Computed values

CuSnSb (F-43m), Zn-for-Cu substitution, 1/8 substitution
functional: PET-OMat-S+D3(BJ) (machine-learned potential)
energy of substitution: 0.24 eV

Mo3Al8 (C2/m), Ag substituting for Al (site 4 of 4), 1 in 24
functional: hybrid DFT (HSE06)
energy of substitution: 2.50 eV

TaV2MoO6 (P1), N-for-O substitution (site 2 of 2), 1/18 substitution
functional: DFT-PBEsol
remark: doubtful
energy of substitution: 2.16 eV

alpha-Ti (P63/mmc), substitutional Cu atom, 1/36 substitution
functional: hybrid DFT (HSE06)
energy of substitution: 0.39 eV